H_i in a-In-Ga-Zn-O (In:Ga:Zn = 1:2:1), hydrogen forming a hydroxyl on oxygen bound to Ga, Zn and In at 2.03, 2.04 and 2.16 Å, closest other O 1.81 Å from H, charge state +1 by r²SCAN (remark: a learned potential made the glass; this method's wavenumbers just missed their lab check) → ω(O-H), harmonic stretch 3196 1/cm, O–H bond length 0.994 Å, net charge on H by Bader partitioning 0.64 e
amorphous InGaZnO4 (cooled at 270 K/ps), O atom (bonded to 1 Ga and 2 Zn at 1.86 to 1.99 Å), defect-free, quenched sample 3 by HSE06 on r2SCAN geometries (remark: such values missed their lab check; a learned potential made the glass) → ¹⁷O quadrupole coupling C_Q (eQV_zz/h) 4.95 MHz
Σ3 (112) symmetric tilt grain boundary about the [1-10] axis in CsCl-type RuAl, with an interstitial H, solute coverage of 1.15 nm⁻² by RPBE (remark: not checked against measurements) → most-stable-site segregation energy, bulk RuAl same-site reference, negative when bound -0.29 eV
zinc-blende GaP in F-43m, C on P's site, charge -1 by r²SCAN → C off-site displacement Δr 0.00 Å
interstitial In in amorphous Ta2O5, charge +1, Fermi level at the gap centre, ⟨lowest-energy site⟩ averaged over the simulation cells by HSE06 on r2SCAN geometries (remark: not checked against measurements; a learned potential made the glass) → E_sol (ref. free In atom) -2.72 eV
aqueous Ge-Si scission with HF as the etching species (Ge(SiH3)F2-SiH3 cluster for SiGe), with 3 extra water molecules treated explicitly, 1 mol L⁻¹ etchant, direct pathway involving no adduct by LC-ωPBE-D3(BJ)/SMD//B3LYP-D4 (remark: this method missed its lab check; the change with temperature is unreliable; ωB97M-V's barriers for Ge and SiGe are far above those from measured etch rates) → common logarithm of the transition-state theory (TST) rate per bond per second in 1 molar etchant at 80 °C -14.1
freestanding anatase-phase (I41/amd) TiO2 nanosheet with (101) faces and 4 cation layers, before adsorption by one-shot HSE06 on r2SCAN+rVV10 orbitals and geometries (remark: not checked against measurements; one-shot gaps come out too wide in this compound; the k-mesh can miss a band edge) → mean electron affinity of the two faces 4.17 eV, computed E_gap (counting any surface states) 4.3 eV
Ru at the Σ5 (310)[001] symmetric tilt grain boundary in fcc Rh, substituting for Rh, 4.38 solute atoms per nm² by r2SCAN + Landauer transport (remark: this method missed its lab check on pure metals' clean boundaries; may not be converged) → ΔRA relative to the clean boundary 0.047 fΩ m², Sharvin-corrected specific resistance 0.572 fΩ m², average electron reflection coefficient 57.5 %, areal Landauer conductance 1.005 ×10¹⁵ S/m²
amorphous In2O3, O atom (bonded to 4 In at 2.03 to 2.21 Å), defect-free, quenched sample 1 by r²SCAN (remark: such values missed their lab check; a learned potential made the glass) → ¹⁷O quadrupole coupling C_Q (eQV_zz/h) -2.52 MHz, asymmetry parameter of the nuclear quadrupole interaction 0.65
WSi2 (tungsten disilicide) in #139, magnesium-for-tungsten substitution by PBEsol on r2SCAN geometries (remark: not checked against measurements; may not be converged with the cell's size) → dissolution energy of Mg with elemental bulk Mg and W as reference states 2.97 eV
the gas-phase ion-pair formation e⁻ + OsOCl4 → OsCl4⁺ + O⁻ + e⁻ by B2GP-PLYP-D3(BJ)//ωB97X-D3(BJ) (remark: not checked against measurements) → thermochemical threshold at 0 K 12.51 eV
initially bare Si(100), with buckled dimers (p(2×2)), after adsorbing 5.1 HCl per nm², removal of one surface atom as SiHCl(g), 1.18 nm² cell by HSE06//r2SCAN+rVV10 (remark: not checked against measurements; a rebuilt layer, which a real surface needn't reach; an upper bound) → ΔE_removal at the most favorable site found, with any ligands drawn from the surface 3.82 eV
gas-phase protolysis Ir(acac)(cod) + N2H4 → Ir(NH2NH)(cod) + Hacac, Hacac: acetylacetone (enol), acac: acetylacetonate, cod: 1,5-cyclooctadiene by transition-state theory with Eckart tunneling on PW6B95-D3(BJ)//ωB97X-D3(BJ) (remark: the same calculation in ωB97M-V missed its lab check on rates) → log10 k at 100 °C (high-pressure limit, k in cm³ molecule⁻¹ s⁻¹) -26.2, log10 k at 200 °C (high-pressure limit, k in cm³ molecule⁻¹ s⁻¹) -23.7, log10 k at 300 °C (high-pressure limit, k in cm³ molecule⁻¹ s⁻¹) -22.1, log10 k at 400 °C (high-pressure limit, k in cm³ molecule⁻¹ s⁻¹) -20.9
4H-SiC in P63mc, Ba on Si's site, 4H polytype, quasi-cubic (k) Si site, charge -2 by r²SCAN → separation between the barium atom and each of its 3 nearest carbon atoms 2.41 Å, Ba–C stretching force constant for the 3 nearest C neighbors 9.0 eV/Å², distance between Ba and its 4th closest C neighbour 2.49 Å, k_stretch(Ba–C) for the 4th nearest C 8.0 eV/Å²
gaseous [(ZnCl2)2]⁺, doublet, cation of: zinc dichloride dimer by ωB97X-D3(BJ) → separation between the zinc atoms 2.994 Å, minimum Zn-Cl distance 2.079 Å
the gas-phase dissociation GeMe2(NH2)⁺ → GeMe2 + NH2⁺ by ωB97M-V//ωB97X-D3(BJ) (remark: not checked against measurements; a structure keeps a stray imaginary mode) → dissociation energy at 0 K 7.66 eV